Relaxed structures from a DFT study of the reaction SiH2I2* → SiHI2* + H* on Si-terminated NbSi2(10-12) precovered with 5.2 I per nm²

They can include metastable forms and reference structures, such as a clean host or a free molecule. Learned potentials proposed many of the starting structures, and made any amorphous part.

A slab (I8Nb27Si60), relaxed in rev-vdW-DF2 with the first 45 atoms held:
95
Lattice="14.3393 0 0 -4.658 10.7008 0 0 0 25" pbc="T T F"
Si 10.837 1.617 6
Si 6.56 2.243 6.037
Si -0.275 5.184 6
Si 9.787 5.81 6.037
Si 2.952 8.751 6
Si -1.325 9.377 6.037
Si 13.782 0.504 6.487
Si 2.67 4.071 6.487
Si 5.897 7.638 6.487
Nb 8.364 0.541 6.881
Si 4.105 1.081 6.863
Nb 11.592 4.108 6.881
Si 7.332 4.648 6.863
Nb 0.479 7.674 6.881
Si 10.559 8.215 6.863
Nb 0.284 2.986 7.313
Nb 3.511 6.553 7.313
Nb 6.738 10.12 7.313
Nb 1.702 0.082 7.744
Nb 4.929 3.648 7.744
Nb 8.156 7.215 7.744
Si 9.119 3.031 7.763
Si -1.993 6.598 7.763
Si 1.234 10.165 7.763
Si 12.238 1.901 8.138
Si 1.126 5.468 8.138
Si 4.353 9.035 8.138
Si 6.803 2.023 8.588
Si 2.526 2.649 8.626
Si 10.03 5.59 8.588
Si 5.753 6.216 8.626
Si -1.082 9.157 8.588
Si 8.981 9.783 8.626
Si 9.748 0.911 9.076
Si -1.364 4.478 9.076
Si 1.863 8.045 9.076
Nb 4.331 0.947 9.47
Si 0.071 1.487 9.451
Nb 7.558 4.514 9.47
Si 3.298 5.054 9.451
Nb 10.785 8.081 9.47
Si 6.525 8.621 9.451
Nb 10.589 3.393 9.901
Nb -0.523 6.96 9.901
Nb 2.704 10.526 9.901
Nb 12.012 0.502 10.288
Si 5.098 3.433 10.322
Nb 0.896 4.061 10.281
Si 8.32 7 10.326
Nb 4.13 7.639 10.285
Si -2.79 10.568 10.323
Si 8.224 2.299 10.703
Si 11.448 5.863 10.706
Si 0.34 9.426 10.707
Si 12.837 3.068 11.147
Si 1.718 6.614 11.122
Si 4.954 10.205 11.148
Si 2.687 2.412 11.239
Si 5.913 5.976 11.236
Si 9.142 9.544 11.24
Si 5.739 1.309 11.743
Si 8.962 4.877 11.749
Si -2.161 8.445 11.743
Nb 0.277 1.388 11.993
Nb 3.505 4.947 11.999
Nb 6.729 8.521 11.992
Si 10.472 1.859 12.175
Si -0.631 5.429 12.181
Si 2.603 8.997 12.184
Nb 3.351 0.208 12.438
Nb 6.579 3.772 12.435
Nb 9.801 7.34 12.442
Nb 8.007 0.817 12.839
Nb 11.231 4.378 12.841
Si 12.274 0.366 12.91
Si 1.141 3.889 12.911
Si 4.415 7.51 12.906
Nb 0.099 7.965 12.866
Si 4.229 2.748 13.102
Si 7.435 6.318 13.111
Si -3.669 9.894 13.112
Si 8.908 3.119 13.514
Si 2.071 6.47 13.525
Si -2.208 6.672 13.516
Si 1.029 10.264 13.515
Si -1.135 2.861 13.736
Si 5.371 10.053 13.735
I 3.171 1.517 15.119
I 6.356 5.073 15.126
I 9.605 8.659 15.11
I 6.943 0.472 15.561
I 10.153 4.027 15.559
I -0.984 7.601 15.588
I -0.682 2.247 16.175
I 5.783 9.396 16.168
